Mg3Se2S (Pm); DFT-PBEsol; energy of mixing from MgSe and MgS in the R3m structure: 5.580 meV/atom